Simulation summary

Q: What does Boltzmann equation in PET-OMat, on a structure that the potential relaxed and DFT didn't give for SrPbMnUO6 (space group Pc, No. 7) (temperature: 300)?
A: The mean phonon thermal conductivity κph at 300 K from the Peierls-Boltzmann equation with a learned interatomic potential is 1.03 W/m-K, the highest principal lattice thermal conductivity at 300 K from the Peierls–Boltzmann equation with a machine-learned force field is 1.07 W/m-K, the lattice thermal conductivity along the least conductive direction at 300 K (BTE, machine-learned potential) is 0.96 W/m-K, the max-to-min anisotropy ratio of the phonon thermal conductivity at 300 K from BTE calculations with a machine-learned force field is 1.12, the isotopically pure mean κL at 300 K (MLIP, BTE) is 1.03 W/m-K and the phonon ⟨Γ/ω⟩ at 300 K (MLIP, BTE) is 7.22 %.

Task: estimate the Boltzmann equation in PET-OMat, on a structure that the potential relaxed and DFT didn't result for MgNiO2 (space group R-3m, No. 166) (temperature: 300).
Answer: mean phonon thermal conductivity κph at 300 K from the Peierls-Boltzmann equation with a learned interatomic potential 21.18 W/m-K, highest principal lattice thermal conductivity at 300 K from the Peierls–Boltzmann equation with a machine-learned force field 22.28 W/m-K, lattice thermal conductivity along the least conductive direction at 300 K (BTE, machine-learned potential) 18.98 W/m-K, max-to-min anisotropy ratio of the phonon thermal conductivity at 300 K from BTE calculations with a machine-learned force field 1.17, isotopically pure mean κL at 300 K (MLIP, BTE) 22.21 W/m-K and phonon ⟨Γ/ω⟩ at 300 K (MLIP, BTE) 1.30 %

Task: estimate the Boltzmann equation in PET-MAD, on a structure that the potential relaxed and DFT didn't result for Zn2TaN3 (space group Imm2, No. 44) (temperature: 300).
Answer: mean phonon thermal conductivity κph at 300 K from the Peierls-Boltzmann equation with a learned interatomic potential 44.40 W/m-K, highest principal lattice thermal conductivity at 300 K from the Peierls–Boltzmann equation with a machine-learned force field 55.13 W/m-K, lattice thermal conductivity along the least conductive direction at 300 K (BTE, machine-learned potential) 37.03 W/m-K, max-to-min anisotropy ratio of the phonon thermal conductivity at 300 K from BTE calculations with a machine-learned force field 1.49, isotopically pure mean κL at 300 K (MLIP, BTE) 48.43 W/m-K and phonon ⟨Γ/ω⟩ at 300 K (MLIP, BTE) 0.59 %

Task: estimate the Boltzmann equation in PET-MAD, on a structure that the potential relaxed and DFT didn't result for BaSi2O5 (space group Pnma) (temperature: 300).
Answer: mean phonon thermal conductivity κph at 300 K from the Peierls-Boltzmann equation with a learned interatomic potential 2.39 W/m-K, highest principal lattice thermal conductivity at 300 K from the Peierls–Boltzmann equation with a machine-learned force field 2.79 W/m-K, lattice thermal conductivity along the least conductive direction at 300 K (BTE, machine-learned potential) 1.66 W/m-K, max-to-min anisotropy ratio of the phonon thermal conductivity at 300 K from BTE calculations with a machine-learned force field 1.68, isotopically pure mean κL at 300 K (MLIP, BTE) 2.40 W/m-K and phonon ⟨Γ/ω⟩ at 300 K (MLIP, BTE) 3.01 %